r2SCAN predicts that monoclinic Tl$_3$AgMn$_2$Se$_6$ (C2/m) has a bare plasma frequency ω$_{pl}$ of 2.92 eV, a Fermi-surface rms average of v$_F$ of 4.23 ×10⁵ m/s, an electrical resistivity times electron MFP of 26.5 ×10⁻¹⁶ Ω m², a lowest plasma frequency ω$_p$ of 2.55 eV, a highest plasma frequency ω$_p$ in any direction of 3.41 eV and a ρ × λ (best axis) of 20.3 ×10⁻¹⁶ Ω m².
r2SCAN predicts that Mg6In3Al (P-3m1) has a bare plasma frequency ω$_{pl}$ of 7.72 eV, a Fermi-surface rms average of v$_F$ of 11.6 ×10⁵ m/s, an electrical resistivity times electron MFP of 10.2 ×10⁻¹⁶ Ω m², a lowest plasma frequency ω$_p$ of 6.93 eV, a highest plasma frequency ω$_p$ in any direction of 8.09 eV and a ρ × λ (best axis) of 9.50 ×10⁻¹⁶ Ω m².
r2SCAN predicts that Mg3CrH7 (Cmcm) has a bare plasma frequency ω$_{pl}$ of 0.64 eV, a Fermi-surface rms average of v$_F$ of 1.77 ×10⁵ m/s, an electrical resistivity times electron MFP of 221 ×10⁻¹⁶ Ω m², a lowest plasma frequency ω$_p$ of 0.39 eV, a highest plasma frequency ω$_p$ in any direction of 0.74 eV and a ρ × λ (best axis) of 170 ×10⁻¹⁶ Ω m².
r2SCAN predicts that tetragonal Ti$_5$Ru$_4$Ga (P4/mmm) has a bare plasma frequency ω$_{pl}$ of 2.84 eV, a Fermi-surface rms average of v$_F$ of 3.30 ×10⁵ m/s, an electrical resistivity times electron MFP of 21.9 ×10⁻¹⁶ Ω m², a lowest plasma frequency ω$_p$ of 1.96 eV, a highest plasma frequency ω$_p$ in any direction of 3.19 eV and a ρ × λ (best axis) of 17.6 ×10⁻¹⁶ Ω m².
r2SCAN predicts that tetragonal Y$_4$RuRh$_2$ (I4/mmm) has a bare plasma frequency ω$_{pl}$ of 4.28 eV, a Fermi-surface rms average of v$_F$ of 5.45 ×10⁵ m/s, an electrical resistivity times electron MFP of 15.6 ×10⁻¹⁶ Ω m², a lowest plasma frequency ω$_p$ of 4.08 eV, a highest plasma frequency ω$_p$ in any direction of 4.38 eV and a ρ × λ (best axis) of 15.5 ×10⁻¹⁶ Ω m².
r2SCAN predicts that hexagonal EuAuP (P6$_3$/mmc) has a bare plasma frequency ω$_{pl}$ of 1.59 eV, a Fermi-surface rms average of v$_F$ of 3.32 ×10⁵ m/s, an electrical resistivity times electron MFP of 67.1 ×10⁻¹⁶ Ω m², a lowest plasma frequency ω$_p$ of 1.11 eV, a highest plasma frequency ω$_p$ in any direction of 1.78 eV and a ρ × λ (best axis) of 54.6 ×10⁻¹⁶ Ω m².
r2SCAN predicts that Fe3SnGe2 (P6/mmm) has a bare plasma frequency ω$_{pl}$ of 2.26 eV, a Fermi-surface rms average of v$_F$ of 2.91 ×10⁵ m/s, an electrical resistivity times electron MFP of 32.7 ×10⁻¹⁶ Ω m², a lowest plasma frequency ω$_p$ of 1.76 eV, a highest plasma frequency ω$_p$ in any direction of 2.47 eV and a ρ × λ (best axis) of 29.3 ×10⁻¹⁶ Ω m².
r2SCAN predicts that YCuAu (Cmcm) has a bare plasma frequency ω$_{pl}$ of 4.33 eV, a Fermi-surface rms average of v$_F$ of 5.66 ×10⁵ m/s, an electrical resistivity times electron MFP of 15.7 ×10⁻¹⁶ Ω m², a lowest plasma frequency ω$_p$ of 3.64 eV, a highest plasma frequency ω$_p$ in any direction of 4.99 eV and a ρ × λ (best axis) of 12.2 ×10⁻¹⁶ Ω m².
r2SCAN gives monoclinic V$_2$Ni$_8$As (C2/m) a bare plasma frequency ω$_{pl}$ of 2.06 eV, a Fermi-surface rms average of v$_F$ of 1.42 ×10⁵ m/s, an electrical resistivity times electron MFP of 18.7 ×10⁻¹⁶ Ω m², a lowest plasma frequency ω$_p$ of 1.74 eV, a highest plasma frequency ω$_p$ in any direction of 2.29 eV and a ρ × λ (best axis) of 15.1 ×10⁻¹⁶ Ω m².
r2SCAN predicts that La6Pd5Pt (Immm) has a bare plasma frequency ω$_{pl}$ of 4.86 eV, a Fermi-surface rms average of v$_F$ of 5.41 ×10⁵ m/s, an electrical resistivity times electron MFP of 11.9 ×10⁻¹⁶ Ω m², a lowest plasma frequency ω$_p$ of 4.73 eV, a highest plasma frequency ω$_p$ in any direction of 4.97 eV and a ρ × λ (best axis) of 11.3 ×10⁻¹⁶ Ω m².
r2SCAN predicts that tetragonal Ca$_2$CoCu$_3$Ge$_4$ (P$\bar{4}$m2) has a bare plasma frequency ω$_{pl}$ of 3.62 eV, a Fermi-surface rms average of v$_F$ of 4.81 ×10⁵ m/s, an electrical resistivity times electron MFP of 20.9 ×10⁻¹⁶ Ω m², a lowest plasma frequency ω$_p$ of 2.14 eV, a highest plasma frequency ω$_p$ in any direction of 4.17 eV and a ρ × λ (best axis) of 16.5 ×10⁻¹⁶ Ω m².
r2SCAN predicts that tetragonal Ca$_2$Ni$_4$Sn$_3$Ge (P$\bar{4}$m2) has a bare plasma frequency ω$_{pl}$ of 4.71 eV, a Fermi-surface rms average of v$_F$ of 5.62 ×10⁵ m/s, an electrical resistivity times electron MFP of 12.8 ×10⁻¹⁶ Ω m², a lowest plasma frequency ω$_p$ of 3.38 eV, a highest plasma frequency ω$_p$ in any direction of 5.25 eV and a ρ × λ (best axis) of 9.96 ×10⁻¹⁶ Ω m².